compound  space group  case  theory  remark  result
Bi₂LaLi₃  #164  n-type conduction  r2SCAN+SOC  The undoped crystal's own electrons and holes change the coefficient by 10 μV/K or more up to 10¹⁹ per cm³ at 300 K, up to 10²⁰ at 600 K and up to 10²⁰ at 900 K, and the second set's often at heavier doping and lower temperature too. Those values hang on the overlap, and on giving electrons and holes the same relaxation time. r2SCAN can close a real gap. HSE06 gives these bands no gap  Seebeck coefficient S at T = 300 K and doping concentration 1e+18 cm⁻³ -37 uV/K; Seebeck coefficient S at T = 300 K and doping concentration 1e+19 cm⁻³ -85 uV/K; Seebeck coefficient S at T = 300 K and doping concentration 1e+20 cm⁻³ -108 uV/K; Seebeck coefficient S at T = 300 K and doping concentration 1e+21 cm⁻³ -47 uV/K
BaH₂  #62  positive charge carriers (holes)  r2SCAN+SOC  -  Seebeck coefficient S at T = 300 K and doping concentration 1e+18 cm⁻³ 614 uV/K; Seebeck coefficient S at T = 300 K and doping concentration 1e+19 cm⁻³ 416 uV/K; Seebeck coefficient S at T = 300 K and doping concentration 1e+20 cm⁻³ 221 uV/K; Seebeck coefficient S at T = 300 K and doping concentration 1e+21 cm⁻³ 62 uV/K
RuNbSb half-Heusler  -  positive charge carriers (holes)  HSE06+SOC  -  Seebeck coefficient S at T = 300 K and doping concentration 1e+18 cm⁻³ 610 uV/K; Seebeck coefficient S at T = 300 K and doping concentration 1e+19 cm⁻³ 413 uV/K; Seebeck coefficient S at T = 300 K and doping concentration 1e+20 cm⁻³ 224 uV/K; Seebeck coefficient S at T = 300 K and doping concentration 1e+21 cm⁻³ 75 uV/K
Ag2PdP2O7  C2/c  electrons  r2SCAN+SOC  -  Seebeck coefficient S at T = 300 K and doping concentration 1e+18 cm⁻³ -652 uV/K; Seebeck coefficient S at T = 300 K and doping concentration 1e+19 cm⁻³ -454 uV/K; Seebeck coefficient S at T = 300 K and doping concentration 1e+20 cm⁻³ -258 uV/K; Seebeck coefficient S at T = 300 K and doping concentration 1e+21 cm⁻³ -86 uV/K
LaYO₄  #8  positive charge carriers (holes)  HSE06+SOC  -  Seebeck coefficient S at T = 300 K and doping concentration 1e+18 cm⁻³ 716 uV/K; Seebeck coefficient S at T = 300 K and doping concentration 1e+19 cm⁻³ 518 uV/K; Seebeck coefficient S at T = 300 K and doping concentration 1e+20 cm⁻³ 324 uV/K; Seebeck coefficient S at T = 300 K and doping concentration 1e+21 cm⁻³ 151 uV/K
Al₂GeSe  #122  n-type conduction  HSE06+SOC  -  Seebeck coefficient S at T = 300 K and doping concentration 1e+18 cm⁻³ -437 uV/K; Seebeck coefficient S at T = 300 K and doping concentration 1e+19 cm⁻³ -247 uV/K; Seebeck coefficient S at T = 300 K and doping concentration 1e+20 cm⁻³ -100 uV/K; Seebeck coefficient S at T = 300 K and doping concentration 1e+21 cm⁻³ -28 uV/K
CuBiP₂Se₆  #148  positive charge carriers (holes)  r2SCAN+SOC  The undoped crystal's own electrons and holes change the coefficient by 10 μV/K or more up to 10¹⁸ per cm³ at 900 K, and the second set's often at heavier doping and lower temperature too. Those values hang on the gap, and on giving electrons and holes the same relaxation time. r2SCAN usually makes a gap too narrow. HSE06 gives these bands a gap of 1.61 eV  Seebeck coefficient S at T = 300 K and doping concentration 1e+18 cm⁻³ 639 uV/K; Seebeck coefficient S at T = 300 K and doping concentration 1e+19 cm⁻³ 440 uV/K; Seebeck coefficient S at T = 300 K and doping concentration 1e+20 cm⁻³ 242 uV/K; Seebeck coefficient S at T = 300 K and doping concentration 1e+21 cm⁻³ 52 uV/K
C4H7N8NaO3  P-1  holes  HSE06+SOC  The holes are so heavy that they may hop rather than move in bands, which the calculation assumes  Seebeck coefficient S at T = 300 K and doping concentration 1e+18 cm⁻³ 708 uV/K; Seebeck coefficient S at T = 300 K and doping concentration 1e+19 cm⁻³ 510 uV/K; Seebeck coefficient S at T = 300 K and doping concentration 1e+20 cm⁻³ 311 uV/K; Seebeck coefficient S at T = 300 K and doping concentration 1e+21 cm⁻³ 112 uV/K
CdB₂H₈  #102  positive charge carriers (holes)  HSE06+SOC  -  Seebeck coefficient S at T = 300 K and doping concentration 1e+18 cm⁻³ 646 uV/K; Seebeck coefficient S at T = 300 K and doping concentration 1e+19 cm⁻³ 449 uV/K; Seebeck coefficient S at T = 300 K and doping concentration 1e+20 cm⁻³ 262 uV/K; Seebeck coefficient S at T = 300 K and doping concentration 1e+21 cm⁻³ 131 uV/K
Au₂BaS₂  #141  positive charge carriers (holes)  HSE06+SOC  -  Seebeck coefficient S at T = 300 K and doping concentration 1e+18 cm⁻³ 552 uV/K; Seebeck coefficient S at T = 300 K and doping concentration 1e+19 cm⁻³ 357 uV/K; Seebeck coefficient S at T = 300 K and doping concentration 1e+20 cm⁻³ 181 uV/K; Seebeck coefficient S at T = 300 K and doping concentration 1e+21 cm⁻³ 49 uV/K
Sb₂S₃  #12  positive charge carriers (holes)  r2SCAN+SOC  The undoped crystal's own electrons and holes change the coefficient by 10 μV/K or more up to 10¹⁸ per cm³ at 900 K, and the second set's often at heavier doping and lower temperature too. Those values hang on the gap, and on giving electrons and holes the same relaxation time. r2SCAN usually makes a gap too narrow. HSE06 gives these bands a gap of 1.69 eV  Seebeck coefficient S at T = 300 K and doping concentration 1e+18 cm⁻³ 669 uV/K; Seebeck coefficient S at T = 300 K and doping concentration 1e+19 cm⁻³ 470 uV/K; Seebeck coefficient S at T = 300 K and doping concentration 1e+20 cm⁻³ 271 uV/K; Seebeck coefficient S at T = 300 K and doping concentration 1e+21 cm⁻³ 78 uV/K
GaKH₂  #63  n-type conduction  HSE06+SOC  -  Seebeck coefficient S at T = 300 K and doping concentration 1e+18 cm⁻³ -346 uV/K; Seebeck coefficient S at T = 300 K and doping concentration 1e+19 cm⁻³ -163 uV/K; Seebeck coefficient S at T = 300 K and doping concentration 1e+20 cm⁻³ -49 uV/K
SnBa₂  #62  n-type conduction  HSE06+SOC  -  Seebeck coefficient S at T = 300 K and doping concentration 1e+18 cm⁻³ -344 uV/K; Seebeck coefficient S at T = 300 K and doping concentration 1e+19 cm⁻³ -163 uV/K; Seebeck coefficient S at T = 300 K and doping concentration 1e+20 cm⁻³ -51 uV/K; Seebeck coefficient S at T = 300 K and doping concentration 1e+21 cm⁻³ -29 uV/K
TaCa₂Na₃O₆  #70  positive charge carriers (holes)  r2SCAN+SOC  -  Seebeck coefficient S at T = 300 K and doping concentration 1e+18 cm⁻³ 743 uV/K; Seebeck coefficient S at T = 300 K and doping concentration 1e+19 cm⁻³ 545 uV/K; Seebeck coefficient S at T = 300 K and doping concentration 1e+20 cm⁻³ 348 uV/K; Seebeck coefficient S at T = 300 K and doping concentration 1e+21 cm⁻³ 163 uV/K
CdYCsSe₃  #63  positive charge carriers (holes)  r2SCAN+SOC  -  Seebeck coefficient S at T = 300 K and doping concentration 1e+18 cm⁻³ 498 uV/K; Seebeck coefficient S at T = 300 K and doping concentration 1e+19 cm⁻³ 305 uV/K; Seebeck coefficient S at T = 300 K and doping concentration 1e+20 cm⁻³ 146 uV/K; Seebeck coefficient S at T = 300 K and doping concentration 1e+21 cm⁻³ 37 uV/K
KHC₃O₂  #14  n-type conduction  HSE06+SOC  The electrons are so heavy that they may hop rather than move in bands, which the calculation assumes  Seebeck coefficient S at T = 300 K and doping concentration 1e+18 cm⁻³ -744 uV/K; Seebeck coefficient S at T = 300 K and doping concentration 1e+19 cm⁻³ -546 uV/K; Seebeck coefficient S at T = 300 K and doping concentration 1e+20 cm⁻³ -347 uV/K; Seebeck coefficient S at T = 300 K and doping concentration 1e+21 cm⁻³ -145 uV/K
AgAsSeO₆  #149  positive charge carriers (holes)  HSE06+SOC  -  Seebeck coefficient S at T = 300 K and doping concentration 1e+18 cm⁻³ 743 uV/K; Seebeck coefficient S at T = 300 K and doping concentration 1e+19 cm⁻³ 544 uV/K; Seebeck coefficient S at T = 300 K and doping concentration 1e+20 cm⁻³ 348 uV/K; Seebeck coefficient S at T = 300 K and doping concentration 1e+21 cm⁻³ 160 uV/K
ZnCa₂Ge₂O₇  #113  positive charge carriers (holes)  HSE06+SOC  -  Seebeck coefficient S at T = 300 K and doping concentration 1e+18 cm⁻³ 716 uV/K; Seebeck coefficient S at T = 300 K and doping concentration 1e+19 cm⁻³ 517 uV/K; Seebeck coefficient S at T = 300 K and doping concentration 1e+20 cm⁻³ 321 uV/K; Seebeck coefficient S at T = 300 K and doping concentration 1e+21 cm⁻³ 134 uV/K
ScAgBaSe₂S  #63  positive charge carriers (holes)  HSE06+SOC  -  Seebeck coefficient S at T = 300 K and doping concentration 1e+18 cm⁻³ 424 uV/K; Seebeck coefficient S at T = 300 K and doping concentration 1e+19 cm⁻³ 234 uV/K; Seebeck coefficient S at T = 300 K and doping concentration 1e+20 cm⁻³ 99 uV/K; Seebeck coefficient S at T = 300 K and doping concentration 1e+21 cm⁻³ 36 uV/K
KSr₄B₃O₉  #40  positive charge carriers (holes)  HSE06+SOC  The holes are so heavy that they may hop rather than move in bands, which the calculation assumes  Seebeck coefficient S at T = 300 K and doping concentration 1e+18 cm⁻³ 711 uV/K; Seebeck coefficient S at T = 300 K and doping concentration 1e+19 cm⁻³ 512 uV/K; Seebeck coefficient S at T = 300 K and doping concentration 1e+20 cm⁻³ 314 uV/K; Seebeck coefficient S at T = 300 K and doping concentration 1e+21 cm⁻³ 119 uV/K
Y₂Se₃  #70  n-type conduction  HSE06+SOC  -  Seebeck coefficient S at T = 300 K and doping concentration 1e+18 cm⁻³ -486 uV/K; Seebeck coefficient S at T = 300 K and doping concentration 1e+19 cm⁻³ -292 uV/K; Seebeck coefficient S at T = 300 K and doping concentration 1e+20 cm⁻³ -124 uV/K; Seebeck coefficient S at T = 300 K and doping concentration 1e+21 cm⁻³ -28 uV/K
PbZrO3  R-3  electrons  r2SCAN+SOC  -  Seebeck coefficient S at T = 300 K and doping concentration 1e+18 cm⁻³ -692 uV/K; Seebeck coefficient S at T = 300 K and doping concentration 1e+19 cm⁻³ -494 uV/K; Seebeck coefficient S at T = 300 K and doping concentration 1e+20 cm⁻³ -297 uV/K; Seebeck coefficient S at T = 300 K and doping concentration 1e+21 cm⁻³ -111 uV/K
W₂CuYBa₄O₁₂  #123  n-type conduction  HSE06+SOC  -  Seebeck coefficient S at T = 300 K and doping concentration 1e+18 cm⁻³ -520 uV/K; Seebeck coefficient S at T = 300 K and doping concentration 1e+19 cm⁻³ -321 uV/K; Seebeck coefficient S at T = 300 K and doping concentration 1e+20 cm⁻³ -127 uV/K; Seebeck coefficient S at T = 300 K and doping concentration 1e+21 cm⁻³ -16 uV/K
BaCaCr2O8  P-3m1  holes  r2SCAN+SOC  -  Seebeck coefficient S at T = 300 K and doping concentration 1e+18 cm⁻³ 668 uV/K; Seebeck coefficient S at T = 300 K and doping concentration 1e+19 cm⁻³ 470 uV/K; Seebeck coefficient S at T = 300 K and doping concentration 1e+20 cm⁻³ 274 uV/K; Seebeck coefficient S at T = 300 K and doping concentration 1e+21 cm⁻³ 99 uV/K